| Crystal | Symmetry | Method | Remark | Result |
|---|---|---|---|---|
| LaMgCuGa₂ intermetallic | #119 | r²SCAN | - | mean Bader charge on lanthanum atoms 1.45 e; mean Bader charge on magnesium atoms 1.48 e; mean Bader charge on copper atoms -0.60 e; mean Bader charge on gallium atoms -1.17 e |
| thorium rhenium iodide ThReI | #166 | r2SCAN+rVV10 | - | smallest rhenium–rhenium separation d_min 2.51 Å; dNN(Th–Re) 3.00 Å; dNN(Th–I) 3.33 Å |
| Na₅Pr₄Ge₄O₁₆F | #82 | r²SCAN | 4f levels left out | computed electronic band gap 4.55 eV |
| Tl₂LaP₂S₇ | #12 | r2SCAN+rVV10 | - | 6s-projected electron count per Tl site in the occupied bands 2.0; DOS-weighted average of E − E_VBM over occupied Tl 6s states -3.76 eV; 6p-projected electron count per Tl site in the occupied bands 0.8; 5d-projected electron count per La site in the occupied bands 1.7; 4f-projected electron count per La site in the occupied bands 0.2; DOS-weighted average of E − E_VBM over occupied La 4f states -1.29 eV |
| Ti4PdPt | P4/mmm | r²SCAN | - | ε2 at 0.5 eV excluding the intraband (Drude) term 35; ε2 at 0.75 eV excluding the intraband (Drude) term 40; ε2 at 1 eV excluding the intraband (Drude) term 41; ε2 at 1.25 eV excluding the intraband (Drude) term 37; ε2 at 1.5 eV excluding the intraband (Drude) term 34; ε2 at 2 eV excluding the intraband (Drude) term 29 |
| cobalt rhodium antimonide CoRhSb₆ | #12 | r²SCAN | - | V/N 24.2 Å3/atom |
| strontium osmium oxide Sr₃Os₂O₁₀ | #12 | r²SCAN | - | formation enthalpy -2.02 eV atom⁻¹ |
| titanium tungsten germanide Ti₂WGe₂ | #127 | r²SCAN | - | average QTAIM atomic volume of Ti 10.2 Å^3; average QTAIM atomic volume of W 20.5 Å^3; average QTAIM atomic volume of Ge 18.2 Å^3 |
| Mg₄Pd₁₅Bi intermetallic | #123 | r²SCAN | - | elastic tensor component C11 175 GPa; elastic tensor component C12 125 GPa; elastic tensor component C13 132 GPa; elastic tensor component C33 167 GPa; elastic tensor component C44 65.4 GPa; elastic tensor component C66 62.4 GPa |
| MgRhTeO₆ | #163 | r²SCAN | - | volume dependence of the magnetic moment, ∂ln m/∂ln V 0.06; bulk modulus of elasticity 125 GPa |
| yttrium rhodium iridium boride Y₂Rh₃Ir₂B₄ | #69 | r²SCAN | - | real part ε1 of the complex permittivity for 633 nm light 1.0; imaginary permittivity ε″ at 633 nm 21 |
| C₁₇H₁₇NO₄Zn | #5 | r2SCAN+rVV10 | - | mdh* 3.5 m₀; effective density of states in the valence band at 300 K 1.6e+20 per cm³; valence-band separation Ev1 − Ev2 0.26 eV |